DFT results

Within HSE06 hybrid DFT, Ba2ZrF8 in Pnma is found to have a theoretical band gap of 8.49 eV.

Fe3CoSi4 in P1, #1 was studied in r2SCAN meta-GGA, where its energy of formation equals -0.34 eV per atom.

La4Ir6O19 in I23, #197 was studied in r2SCAN, Reuss's bound at 300 K, where its Reuss bulk modulus at 300 K by r2SCAN equals 130.2 GPa.

Sr5Rh2Pd2Ge4H5F in I-4m2 was studied in DFT (PBEsol), where its energy of formation equals -0.92 eV per atom.

HgGaAlSiAs4 in I-4, #82 was studied in r2SCAN+rVV10, where its bulk modulus equals 74 GPa.

Within r2SCAN+U, Ti3SnO8 in P-4m2, #115 is found to have an energy of formation of -2.93 eV per atom.

Zn3Ge2Te5 in R3m, #160 was studied in r2SCAN+rVV10, where its energy of formation equals -0.31 eV per atom.

Within r2SCAN meta-GGA, the (110) facet of Be2GeO4 in I-4, #82 is found to have a surface energy of 1.42 J/m².

Within r2SCAN meta-GGA, Sc3Ti5N8 in R-3m, #166 is found to have a bulk modulus of 264 GPa.

Within r2SCAN+D4, RaHg2Po3 in Cmcm, #63 is found to have a shear modulus of 12 GPa and a Young's modulus of 30 GPa.

Within r2SCAN meta-GGA, LiSc3O3N in Pm-3m, #221 is found to have an energy of formation of -3.02 eV per atom.

Within r2SCAN meta-GGA, NaNbO3 in R3c (remark: with a line 93% as strong at 266 cm⁻¹) is found to have a strongest Raman line between 120 and 400 cm⁻¹ of 234 cm⁻¹.